First-principles data

| compound | space group | case | method | remark | cell volume per atom [A^3/atom] |
|---|---|---|---|---|---|
| Hf3N2O3 | Cmcm | at p = 6 GPa | PET-OMat-S (machine-learned potential) | - | 13.7 |
| Cu3Mn | Pmmm | biaxial ε∥ = -3%, (001) plane | PET-OMat-S (machine-learned potential) | doubtful: it relaxed to a cell whose proportions differ from the given one's by over 8% | 12.1 |
| MgHgSeTe | Pmm2 | - | PET-OMat-S (machine-learned potential) | - | 32.1 |
| Ta2Se5 | Pmm2 | - | SevenNet-0 (machine-learned potential) | - | 26.7 |
| In3Te4 | Fd-3m | - | PBE+D3 | - | 34.5 |
| monoclinic GaAlO3 | - | - | MACE-MPA-0+D3(BJ) (machine-learned potential) | - | 10.2 |
| KNaCl2 | P-3m1 | - | LDA | - | 24.0 |
| VSnS4 | Cmmm | at 1 GPa | AM05 | - | 20.4 |